Crystal & Symmetry & Theory & Result \\
\hline
Ir$_3$CuAl$_4$ & #123 & r2SCAN meta-GGA & ρ 11.65 g/cc; average distance from each atom to its closest neighbor 2.581 Å; length of lattice vector a 4.251 Å; cell parameter along the c axis 5.902 Å; ⟨d⟩ from the Ir site to its 8 NNs 2.591 Å \\
SrBiSbSnO$_6$ & #146 & GGA-PBEsol & ρ 6.787 g/cc; average distance from each atom to its closest neighbor 2.152 Å; length of lattice vector a 5.944 Å; mean Sb–neighbor distance (6 nearest neighbors) 2.328 Å \\